According to LDA, Ga4TeSeS2 in P3m1 has a cell volume per atom of 23.4 Å³ per atom.
According to PBE, HfPd5 in F-43m, cubic (external pressure of 5 GPa) has a cell volume per atom of 16.0 Å³ per atom.
According to PBE+D3(BJ), Ge2S3Te in P3m1, trigonal has a cell volume per atom of 21.1 Å³ per atom.
At the HSE06 level, In2GaAsSb2 in Imm2, orthorhombic (under biaxial strain of +3.6% in the (010) plane, other dimensions fixed) shows a calculated bandgap energy of 0.00 eV.
At the r2SCAN0 level, ScInGa2O6 in P3m1 shows a calculated smallest valence-to-conduction band gap at the same k-point of 4.770 eV.
At the WC level, Cd2Zn3S3Se2 in R3m shows an effective mass of electrons of 0.13 m₀.
At the SevenNet-0 (machine-learned potential) level, Fe2Co3Pt7Mn2 in P4mm, tetragonal (remark: without LO-TO splitting) shows a highest-frequency Γ mode without LO–TO splitting of 259 1/cm.
According to HSE06@PBE, a sheet of SnSiS2Se2 (+2.4% biaxial strain in its plane) (remark: doubtful) has an E_vac − E_VBM of 6.39 eV.
According to PBEsol, In3NPAs in Imm2, orthorhombic (remark: without LO-TO splitting) has a highest-frequency Γ mode without LO–TO splitting of 398 1/cm.
At the PBE level, θ-tantalum mononitride (under biaxial strain of +3% in the (0001) plane, other dimensions fixed) shows a mean nearest-neighbour (NN) spacing of 2.277 Å, a shortest Ta–X distance (X in the first shell) of 2.277 Å and a largest Ta–ligand distance in the first coordination shell of 2.277 Å.
According to HSE06, WCrS2Se2 in P3m1, trigonal (biaxial ε∥ = -3%, (0001) plane) has a calculated bandgap energy of 1.03 eV.
At the PBEsol level, β-Si3N4 in P63/m (at 3 GPa) shows a calculated bandgap energy of 4.21 eV. In the lab, Si3N4 (amorphous) at ambient pressure shows a band gap of 5.0 eV (approximate value).
At the LDA level, AuCu3-type YSn3 (uniaxial [111] strain of -1.2%) shows a mean carrier speed at the Fermi energy of 7.011 10⁵ m/s.
At the PBE level, Ag2HgSiTe4 in I-42m, tetragonal shows a ΔHf of -0.12 eV/atom.
According to PBEsol, CaSn3Se2S2 in P4/mmm, tetragonal (biaxial ε∥ = +1%, (001) plane) has a strain perpendicular to the (001) plane of -0.239 %.
According to HSE06, ScAlN2 in R-3m (+2% biaxial strain in the (11-20) plane) has a calculated bandgap energy of 1.97 eV.
At the PBEsol level, Nb3VO8 in P2/m, monoclinic (biaxial ε∥ = -4.5%, (001) plane) shows an electronic density of states near the Fermi level (within about 0.4 eV) of 0.428 states/eV per atom, a spin polarization P close to the Fermi level of 31.72 % and a highest spin magnetic moment among all atomic sites of 1.515 μ_B.
At the r2SCAN level, ScAg2Cd in Fm-3m, cubic shows a lowest Γ-point phonon frequency excluding acoustic modes (imaginary reported as negative) of 95.40 1/cm.
According to MACE-MPA-0 (machine-learned potential), AgMnO2 in Cmcm, orthorhombic (remark: without LO-TO splitting) has a highest-frequency Γ mode without LO–TO splitting of 572 1/cm.
According to WC, Sr2TiNbO6 in P4/mmm, tetragonal (biaxial ε∥ = +3%, (001) plane) has a calculated bandgap energy of 0.00 eV.
According to r2SCAN, Cu in Fm-3m has an electronic DOS g(EF) of 0.286 states/eV per atom, a mean carrier speed at the Fermi energy of 11.43 10⁵ m/s, a modulus of rigidity (Hill average) of 57.71 GPa, an isotropic Young's modulus in the Voigt–Reuss–Hill (VRH) scheme of 154.9 GPa, an elastic stiffness constant C11 of 202.2 GPa and an elastic stiffness constant C12 of 144.9 GPa. Experimentally, it has a shear modulus of 44 GPa (approximate value), a Young's modulus of 125 GPa (fcc, 298 K), a C11 of 168 GPa (fcc, single crystal, 298 K) and a C12 of 121 GPa (single crystal, 300 K).
According to PBEsol, NaLiTa2O6 in R32, rhombohedral (remark: without LO-TO splitting) has a highest-frequency Γ mode without LO–TO splitting of 929 1/cm.
According to LDA, PbSnSb2 in P-6m2, hexagonal has a ΔHf of 0.12 eV/atom.
At the PBEsol+D3 level, NaLiS2 in P3m1, trigonal (under biaxial strain of +1.5% in the (0001) plane, other dimensions fixed) (remark: doubtful) shows a hole eff. mass (directional harmonic avg.) of 1.290 m₀.